First-principles data

r2SCAN meta-GGA run on LiYF4 (I41/amd, tetragonal) finished: incompressibility = 85 GPa; vs experiment: LiYF4 (I41/a): bulk modulus 81 GPa
r²SCAN+rVV10 run on Tl5IBr8 (I-4, tetragonal) finished: incompressibility = 16 GPa
r2SCAN meta-GGA run on CsHo2Te3 (P-3m1, trigonal) finished: incompressibility = 38 GPa
r2SCAN meta-GGA run on Ta2WCN2 (P3m1, trigonal) finished: incompressibility = 369 GPa